Calculated properties

compound, symmetry, system, theory, work function [eV]
Ti4Co, I4/m, "(100) surface, 14.0 Å film", HSE06 hybrid DFT, 3.71
Ba₄Au₃, -, "slab cut parallel to the (10-11) plane, thickness of about 9 Å, with substitution of the outermost Ba by Ca", HSE06 hybrid DFT, 2.67
BaHfAu2Ga2, P-6m2, "(11-20) surface, 6.7 Å film", r2SCAN meta-GGA, 3.27
VMo₄Ir₅, P4/mmm, "(110) slab, slab thickness = 3.9 Å", r2SCAN meta-GGA, 4.63
Ta₃Mo, Pmma, "(100) slab, slab thickness = 9.2 Å", optPBE-vdW, 4.83
SrAu2In, P63/mmc, "(10-10) surface, 12.4 Å film", r2SCAN+SOC, 3.23
Mg3Ag3Zn2, Immm, "(100) surface, 8.3 Å film", HSEsol, 3.72
SrNi2In2, -, "(001) film, about 10 Å thick (on the ordered crystal's own axes), with Tl for the outermost In", BLYP, 3.73
NiI₃, R-3, "isolated sheet, 2 monolayers", rVV10, 5.61
HfCuGe₂, P4/nmm, "(101) slab, slab thickness = 3.5 Å", rev-vdW-DF2, 4.58
Au5Ag4Ge, P4/mmm, "(101) surface, 11.4 Å film", MS-B86bl, 4.50
HfTaN2, P-3m1, "(10-10) surface, 10.3 Å film", r2SCAN+SOC, 2.87
MnNi₂, -, "slab cut parallel to the (001) plane, ~11 Å slab cut parallel to {100} of the cubic parent structure, with Fe occupying the outermost Mn sites", HSE06 hybrid DFT, 4.49
In₂Te, Cmcm, "(010) slab, slab thickness = 19.4 Å", DFT (PBEsol), 4.40
V₂Se₃, P2₁/m, "(010) slab, slab thickness = 11.4 Å", DFT (PBEsol), 4.95
Ba2SrAu6, P6/mmm, "(10-10) surface, 14.3 Å film", r2SCAN meta-GGA, 3.16